Relaxed structures from a DFT study of the etch step (*N)2SiF2 + H(g) → (*N)SiF2• + *NH (H• breaking the Si-N back bond, from the N side; once the site has reacted with 1 HF) on amorphous Si3N4 with 4.3 F and 4.3 NH per nm²

They can include metastable forms, forms that only their symmetry keeps from distorting, and reference structures, such as a clean host or a free molecule. Many lattices were held, and may come from another functional. Learned potentials proposed many of the starting structures, and made any amorphous part.

A slab (6 F, 20 H, 41 N and 31 Si atoms, net moment 1 μB), relaxed in r2SCAN+rVV10 with the first 39 atoms held:
98
Lattice="10.7284 0 0 0.5929 10.8538 0 0 0 22.5" pbc="T T F"
H 2.188 4.547 6
H 5.754 2.33 6.18
H 10.494 4.261 6.169
H 3.997 7.335 6.398
H 6.981 8.052 6.418
H 3.483 2.948 6.589
H 6.258 10.457 6.727
H 5.228 4.859 6.786
Si 1.007 4.577 6.898
H 1.956 8.568 7.009
H 10.335 1.802 7.179
N 3.734 6.919 7.282
Si 5.192 1.868 7.478
N 3.711 2.662 7.536
N 8.811 6.255 7.483
H 2.967 10.382 7.474
N 5.474 0.144 7.553
H 8.732 0.884 7.606
H 11.187 8.916 7.608
N 0.959 6.191 7.706
Si 7.428 7.49 7.714
N 8.138 0.096 7.828
Si 4.791 5.75 7.882
Si 2.231 7.385 7.867
N 10.335 8.554 8.019
N 1.193 3.546 8.275
Si 10.277 6.88 8.401
N 3.258 10.443 8.433
Si 10.619 2.415 8.501
N 6.178 6.616 8.522
Si 6.697 0.455 8.707
N 6.376 2.136 8.839
Si 2.889 3.427 8.774
Si 9.291 9.658 8.783
Si 8.696 4.95 8.914
N 7.897 8.588 8.904
N 9.094 3.269 8.985
N 3.942 4.813 9.137
N 2.371 7.853 9.543
Si 2.258 0.789 9.641
N 0.539 1.16 9.592
Si 3.494 9.257 9.637
Si 7.464 3.054 9.802
N 9.805 5.965 9.792
N 7.267 4.752 9.856
N 3.068 2.271 10.006
N 4.998 8.636 10.022
Si 6.66 8.911 10.047
Si 6.435 6.204 10.205
N 9.666 10.442 10.301
N 7.12 10.53 10.347
Si 3.935 5.087 10.834
N 3.444 10.556 10.829
Si 10.492 0.294 10.9
Si 1.987 7.072 11.138
N 7.108 7.56 11.057
N 5.022 6.288 11.231
N 2.316 5.322 11.343
N 7.688 2.55 11.422
Si 10.063 5.783 11.455
Si 8.447 10.32 11.518
Si 3.697 2.442 11.6
N 4.687 3.79 11.61
Si 4.705 7.932 11.624
N 0.397 7.105 11.749
N 0.987 9.805 11.735
N 10.517 4.121 11.805
N 4.795 1.257 12.166
N 10.165 1.407 12.159
Si 9.313 2.869 12.193
N 3.053 8.031 12.152
Si 4.5 10.653 12.219
Si 1.438 4.164 12.38
N 8.987 8.869 12.413
Si 6.47 1.772 12.485
H 5.009 4.075 12.532
N 8.747 6.021 12.529
Si 7.955 7.509 12.507
Si 10.685 8.613 12.486
N 2.302 2.658 12.632
N 5.407 9.222 12.557
N 7.39 0.405 12.868
Si 2.198 9.429 12.914
H 10.133 0.958 13.069
H 8.721 5.443 13.36
N 3.224 10.736 13.441
H 5.551 9.081 13.553
F 6.282 2.743 13.733
F 8.921 3.162 13.712
F 1.362 4.821 13.837
F 7.074 7.531 13.844
H 8.022 10.805 13.769
Si 2.223 1.489 13.917
N 0.93 8.808 13.923
H 4.173 5.87 13.97
F 0.809 1.528 14.626
H 1.053 8.096 14.63
F 3.263 1.924 15.027

A slab (6 F, 20 H, 41 N and 31 Si atoms, net moment 1 μB), relaxed in r2SCAN+rVV10 with the first 39 atoms held:
98
Lattice="10.7284 0 0 0.5929 10.8538 0 0 0 22.5" pbc="T T F"
H 2.188 4.547 6
H 5.754 2.33 6.18
H 10.494 4.261 6.169
H 3.997 7.335 6.398
H 6.981 8.052 6.418
H 3.483 2.948 6.589
H 6.258 10.457 6.727
H 5.228 4.859 6.786
Si 1.007 4.577 6.898
H 1.956 8.568 7.009
H 10.335 1.802 7.179
N 3.734 6.919 7.282
Si 5.192 1.868 7.478
N 3.711 2.662 7.536
N 8.811 6.255 7.483
H 2.967 10.382 7.474
N 5.474 0.144 7.553
H 8.732 0.884 7.606
H 11.187 8.916 7.608
N 0.959 6.191 7.706
Si 7.428 7.49 7.714
N 8.138 0.096 7.828
Si 4.791 5.75 7.882
Si 2.231 7.385 7.867
N 10.335 8.554 8.019
N 1.193 3.546 8.275
Si 10.277 6.88 8.401
N 3.258 10.443 8.433
Si 10.619 2.415 8.501
N 6.178 6.616 8.522
Si 6.697 0.455 8.707
N 6.376 2.136 8.839
Si 2.889 3.427 8.774
Si 9.291 9.658 8.783
Si 8.696 4.95 8.914
N 7.897 8.588 8.904
N 9.094 3.269 8.985
N 3.942 4.813 9.137
N 2.371 7.853 9.543
Si 2.249 0.787 9.649
N 0.53 1.138 9.57
Si 3.502 9.256 9.63
Si 7.475 3.05 9.802
N 9.79 5.972 9.784
N 7.268 4.746 9.86
N 5.001 8.625 10.006
N 2.996 2.299 10.066
Si 6.662 8.909 10.053
Si 6.433 6.199 10.203
N 9.689 10.428 10.312
N 7.14 10.525 10.35
Si 3.94 5.072 10.837
N 3.428 10.541 10.827
Si 10.523 0.278 10.905
N 7.115 7.55 11.049
Si 1.981 7.102 11.108
N 5.03 6.275 11.238
N 2.318 5.377 11.311
N 7.756 2.548 11.419
Si 10.025 5.821 11.439
Si 8.466 10.308 11.518
N 4.65 3.756 11.609
Si 4.706 7.931 11.616
Si 3.7 2.351 11.661
N 11.11 7.121 11.709
N 10.521 4.168 11.794
N 0.986 9.799 11.79
N 10.299 1.45 12.147
N 3.055 8.001 12.147
N 4.92 1.239 12.169
Si 9.371 2.875 12.176
Si 4.478 10.697 12.222
Si 1.38 4.4 12.398
N 8.972 8.857 12.425
Si 6.568 1.765 12.5
H 5.122 4.033 12.463
N 8.733 6.027 12.54
Si 7.929 7.509 12.516
Si 10.669 8.601 12.501
N 5.416 9.236 12.518
N 7.529 0.426 12.887
N 2.39 3.028 12.925
H 10.179 0.984 13.043
Si 2.202 9.342 12.953
H 8.734 5.445 13.368
H 5.541 9.102 13.518
N 3.258 10.569 13.523
H 2.978 3.529 13.607
F 6.359 2.767 13.726
F 8.995 3.15 13.705
Si 2.301 1.366 13.83
F 1.253 5.176 13.799
F 7.04 7.521 13.845
H 8.076 10.764 13.754
N 0.914 8.718 13.94
F 0.914 1.453 14.599
H 1.024 7.969 14.611
F 3.4 1.824 14.897

A slab (6 F, 20 H, 41 N and 31 Si atoms, net moment 1 μB), relaxed in r2SCAN+rVV10 with the first 39 atoms held:
98
Lattice="10.7284 0 0 0.5929 10.8538 0 0 0 22.5" pbc="T T F"
H 2.188 4.547 6
H 5.754 2.33 6.18
H 10.494 4.261 6.169
H 3.997 7.335 6.398
H 6.981 8.052 6.418
H 3.483 2.948 6.589
H 6.258 10.457 6.727
H 5.228 4.859 6.786
Si 1.007 4.577 6.898
H 1.956 8.568 7.009
H 10.335 1.802 7.179
N 3.734 6.919 7.282
Si 5.192 1.868 7.478
N 3.711 2.662 7.536
N 8.811 6.255 7.483
H 2.967 10.382 7.474
N 5.474 0.144 7.553
H 8.732 0.884 7.606
H 11.187 8.916 7.608
N 0.959 6.191 7.706
Si 7.428 7.49 7.714
N 8.138 0.096 7.828
Si 4.791 5.75 7.882
Si 2.231 7.385 7.867
N 10.335 8.554 8.019
N 1.193 3.546 8.275
Si 10.277 6.88 8.401
N 3.258 10.443 8.433
Si 10.619 2.415 8.501
N 6.178 6.616 8.522
Si 6.697 0.455 8.707
N 6.376 2.136 8.839
Si 2.889 3.427 8.774
Si 9.291 9.658 8.783
Si 8.696 4.95 8.914
N 7.897 8.588 8.904
N 9.094 3.269 8.985
N 3.942 4.813 9.137
N 2.371 7.853 9.543
N 0.532 1.142 9.591
Si 3.49 9.26 9.641
Si 2.249 0.787 9.654
Si 7.465 3.05 9.803
N 9.792 5.972 9.787
N 7.272 4.747 9.861
N 3.044 2.277 10.025
N 4.993 8.632 10.002
Si 6.658 8.915 10.049
Si 6.444 6.199 10.201
N 9.669 10.43 10.317
N 7.12 10.536 10.351
Si 3.946 5.077 10.827
Si 10.494 0.278 10.922
N 3.42 10.551 10.862
N 7.117 7.556 11.047
Si 1.973 7.058 11.091
N 5.039 6.27 11.229
N 2.306 5.337 11.274
N 7.687 2.532 11.423
Si 10.03 5.796 11.448
Si 8.441 10.318 11.534
Si 3.67 2.451 11.627
N 4.711 3.772 11.584
Si 4.711 7.91 11.597
N 11.113 7.106 11.717
N 10.484 4.138 11.788
N 0.998 9.793 11.776
N 3.059 7.956 12.121
N 4.745 1.253 12.215
N 10.123 1.386 12.18
Si 9.299 2.863 12.195
Si 1.405 4.25 12.321
Si 4.483 10.63 12.254
N 8.98 8.871 12.432
Si 6.439 1.757 12.484
H 5.06 4.069 12.492
N 8.735 6.035 12.543
Si 7.937 7.518 12.514
Si 10.669 8.597 12.488
N 5.433 9.201 12.506
N 2.285 2.796 12.608
N 7.313 0.367 12.874
Si 2.208 9.28 12.907
H 10.655 1.2 13.025
H 8.72 5.45 13.369
H 5.605 9.055 13.496
H 2.494 2.747 13.604
N 3.298 10.445 13.552
F 6.285 2.745 13.727
F 8.928 3.186 13.717
H 7.566 0.058 13.8
F 1.34 4.929 13.776
F 7.049 7.531 13.845
N 0.93 8.703 13.929
H 1.04 7.936 14.581
Si 2.299 0.4 14.987
F 3.385 1.556 15.212
F 3.006 10.291 16.248

A slab (6 F, 20 H, 41 N and 31 Si atoms, net moment 1 μB), relaxed in r2SCAN+rVV10 with the first 39 atoms held:
98
Lattice="10.7284 0 0 0.5929 10.8538 0 0 0 22.5" pbc="T T F"
H 2.188 4.547 6
H 5.754 2.33 6.18
H 10.494 4.261 6.169
H 3.997 7.335 6.398
H 6.981 8.052 6.418
H 3.483 2.948 6.589
H 6.258 10.457 6.727
H 5.228 4.859 6.786
Si 1.007 4.577 6.898
H 1.956 8.568 7.009
H 10.335 1.802 7.179
N 3.734 6.919 7.282
Si 5.192 1.868 7.478
N 3.711 2.662 7.536
N 8.811 6.255 7.483
H 2.967 10.382 7.474
N 5.474 0.144 7.553
H 8.732 0.884 7.606
H 11.187 8.916 7.608
N 0.959 6.191 7.706
Si 7.428 7.49 7.714
N 8.138 0.096 7.828
Si 4.791 5.75 7.882
Si 2.231 7.385 7.867
N 10.335 8.554 8.019
N 1.193 3.546 8.275
Si 10.277 6.88 8.401
N 3.258 10.443 8.433
Si 10.619 2.415 8.501
N 6.178 6.616 8.522
Si 6.697 0.455 8.707
N 6.376 2.136 8.839
Si 2.889 3.427 8.774
Si 9.291 9.658 8.783
Si 8.696 4.95 8.914
N 7.897 8.588 8.904
N 9.094 3.269 8.985
N 3.942 4.813 9.137
N 2.371 7.853 9.543
N 0.532 1.147 9.596
Si 3.489 9.261 9.642
Si 2.251 0.789 9.656
Si 7.465 3.05 9.804
N 9.792 5.973 9.786
N 7.271 4.747 9.86
N 3.051 2.276 10.025
N 4.993 8.636 10.005
Si 6.658 8.914 10.047
Si 6.442 6.198 10.2
N 9.675 10.431 10.315
N 7.121 10.535 10.348
Si 3.945 5.075 10.827
Si 10.502 0.279 10.925
N 3.418 10.552 10.865
N 7.112 7.557 11.046
Si 1.973 7.056 11.092
N 5.037 6.272 11.228
N 2.306 5.335 11.274
N 7.689 2.53 11.421
Si 10.03 5.793 11.445
Si 8.446 10.324 11.526
Si 3.677 2.451 11.63
N 4.719 3.771 11.576
Si 4.712 7.911 11.597
N 11.112 7.103 11.717
N 10.484 4.134 11.779
N 0.992 9.788 11.778
N 3.058 7.958 12.12
N 4.752 1.251 12.221
N 10.158 1.397 12.179
Si 9.308 2.86 12.193
Si 1.406 4.244 12.321
Si 4.482 10.632 12.258
N 8.974 8.871 12.428
Si 6.446 1.763 12.487
H 5.068 4.068 12.484
N 8.733 6.034 12.536
Si 7.935 7.516 12.51
Si 10.665 8.592 12.488
N 5.433 9.2 12.516
N 2.296 2.802 12.606
N 7.36 0.395 12.875
Si 2.205 9.282 12.907
H 10.382 1.043 13.103
H 8.707 5.441 13.356
H 5.566 9.044 13.511
H 2.47 2.715 13.606
N 3.293 10.447 13.553
F 6.283 2.758 13.723
F 8.929 3.177 13.714
F 1.327 4.927 13.773
F 7.047 7.525 13.843
H 8.019 10.808 13.78
N 0.927 8.702 13.93
H 1.038 7.939 14.587
Si 2.315 0.36 15.017
F 3.37 1.547 15.231
F 3.094 10.231 16.255

A slab (6 F, 20 H, 41 N and 31 Si atoms, net moment 1 μB), relaxed in r2SCAN+rVV10 with the first 39 atoms held:
98
Lattice="10.7284 0 0 0.5929 10.8538 0 0 0 22.5" pbc="T T F"
H 2.188 4.547 6
H 5.754 2.33 6.18
H 10.494 4.261 6.169
H 3.997 7.335 6.398
H 6.981 8.052 6.418
H 3.483 2.948 6.589
H 6.258 10.457 6.727
H 5.228 4.859 6.786
Si 1.007 4.577 6.898
H 1.956 8.568 7.009
H 10.335 1.802 7.179
N 3.734 6.919 7.282
Si 5.192 1.868 7.478
N 3.711 2.662 7.536
N 8.811 6.255 7.483
H 2.967 10.382 7.474
N 5.474 0.144 7.553
H 8.732 0.884 7.606
H 11.187 8.916 7.608
N 0.959 6.191 7.706
Si 7.428 7.49 7.714
N 8.138 0.096 7.828
Si 4.791 5.75 7.882
Si 2.231 7.385 7.867
N 10.335 8.554 8.019
N 1.193 3.546 8.275
Si 10.277 6.88 8.401
N 3.258 10.443 8.433
Si 10.619 2.415 8.501
N 6.178 6.616 8.522
Si 6.697 0.455 8.707
N 6.376 2.136 8.839
Si 2.889 3.427 8.774
Si 9.291 9.658 8.783
Si 8.696 4.95 8.914
N 7.897 8.588 8.904
N 9.094 3.269 8.985
N 3.942 4.813 9.137
N 2.371 7.853 9.543
Si 2.259 0.789 9.641
N 0.539 1.16 9.592
Si 3.495 9.257 9.636
Si 7.464 3.053 9.803
N 9.804 5.965 9.792
N 7.267 4.751 9.857
N 3.068 2.271 10.005
N 4.998 8.635 10.022
Si 6.661 8.91 10.047
Si 6.434 6.204 10.206
N 9.668 10.442 10.302
N 7.121 10.529 10.347
Si 3.936 5.087 10.834
N 3.443 10.554 10.828
Si 10.496 0.292 10.903
Si 1.987 7.072 11.137
N 7.111 7.557 11.055
N 5.022 6.288 11.232
N 2.317 5.322 11.341
N 7.69 2.546 11.423
Si 10.065 5.782 11.455
Si 8.449 10.321 11.518
Si 3.699 2.442 11.6
N 4.689 3.789 11.606
Si 4.704 7.931 11.624
N 0.397 7.105 11.749
N 0.99 9.804 11.741
N 10.519 4.119 11.804
N 4.795 1.255 12.164
N 10.168 1.405 12.162
Si 9.316 2.867 12.194
N 3.053 8.028 12.153
Si 4.499 10.651 12.217
Si 1.441 4.165 12.38
N 8.986 8.87 12.413
Si 6.469 1.77 12.484
H 5.021 4.07 12.525
N 8.748 6.02 12.53
Si 7.956 7.508 12.507
Si 10.684 8.613 12.487
N 2.307 2.662 12.636
N 5.408 9.221 12.557
N 7.394 0.407 12.872
Si 2.199 9.423 12.924
H 10.131 0.954 13.07
H 8.735 5.451 13.368
N 3.223 10.737 13.439
H 5.525 9.075 13.556
F 6.277 2.746 13.728
F 8.923 3.162 13.713
F 1.364 4.824 13.836
F 7.076 7.529 13.844
H 7.974 10.777 13.758
Si 2.226 1.491 13.919
N 0.925 8.804 13.927
F 0.815 1.534 14.632
H 1.044 8.091 14.635
F 3.272 1.915 15.027
H 3.747 8.334 15.03

A slab (6 F, 20 H, 41 N and 31 Si atoms, net moment 1 μB), relaxed in r2SCAN+rVV10 with the first 39 atoms held:
98
Lattice="10.7284 0 0 0.5929 10.8538 0 0 0 22.5" pbc="T T F"
H 2.188 4.547 6
H 5.754 2.33 6.18
H 10.494 4.26 6.169
H 3.997 7.335 6.398
H 6.981 8.052 6.418
H 3.483 2.948 6.589
H 6.258 10.457 6.727
H 5.228 4.858 6.786
Si 1.007 4.578 6.898
H 1.956 8.568 7.009
H 10.335 1.802 7.178
N 3.734 6.919 7.282
Si 5.192 1.868 7.478
N 3.711 2.662 7.536
N 8.811 6.255 7.483
H 2.967 10.382 7.474
N 5.474 0.144 7.553
H 8.732 0.884 7.606
H 11.187 8.916 7.608
N 0.959 6.191 7.706
Si 7.428 7.49 7.714
N 8.138 0.096 7.828
Si 4.791 5.75 7.882
Si 2.231 7.385 7.867
N 10.335 8.554 8.019
N 1.193 3.546 8.276
Si 10.277 6.88 8.401
N 3.258 10.443 8.433
Si 10.619 2.415 8.501
N 6.178 6.616 8.522
Si 6.696 0.455 8.708
N 6.376 2.136 8.84
Si 2.89 3.427 8.774
Si 9.291 9.658 8.783
Si 8.696 4.95 8.914
N 7.897 8.588 8.904
N 9.094 3.269 8.985
N 3.942 4.813 9.137
N 2.371 7.853 9.543
Si 2.266 0.792 9.644
N 0.543 1.164 9.61
Si 3.484 9.261 9.641
Si 7.465 3.049 9.803
N 9.79 5.972 9.787
N 7.268 4.745 9.859
N 3.098 2.254 9.995
N 4.989 8.637 10.006
Si 6.655 8.908 10.046
Si 6.438 6.196 10.2
N 9.671 10.449 10.318
N 7.115 10.531 10.343
Si 3.922 5.089 10.829
Si 10.503 0.295 10.925
N 3.412 10.555 10.861
N 7.117 7.55 11.041
Si 1.962 7.078 11.102
N 5.03 6.275 11.224
N 2.29 5.358 11.275
N 7.68 2.542 11.427
Si 10.021 5.809 11.45
Si 8.432 10.333 11.521
Si 3.637 2.444 11.638
Si 4.7 7.914 11.6
N 4.624 3.795 11.652
N 11.097 7.126 11.712
N 10.47 4.154 11.801
N 0.983 9.809 11.787
N 3.048 7.982 12.129
N 4.748 1.255 12.203
N 10.203 1.432 12.196
Si 9.302 2.884 12.198
Si 4.495 10.627 12.233
Si 1.402 4.274 12.337
N 8.96 8.886 12.429
Si 6.435 1.778 12.491
N 8.729 6.048 12.549
Si 7.926 7.526 12.514
Si 10.656 8.608 12.494
N 5.451 9.201 12.5
N 2.222 2.788 12.562
H 4.96 4.088 12.565
H 1.554 2.035 12.726
N 7.38 0.424 12.877
Si 2.194 9.316 12.931
H 10.052 0.938 13.073
H 8.728 5.473 13.382
H 5.602 9.06 13.495
N 3.304 10.483 13.531
F 6.257 2.769 13.726
F 8.911 3.162 13.723
H 7.907 10.766 13.747
F 1.324 5.011 13.758
F 7.039 7.539 13.847
N 0.91 8.725 13.934
H 1.016 7.98 14.611
Si 2.94 0.171 15.128
F 4.525 0.287 15.333
F 3.027 9.915 16.153
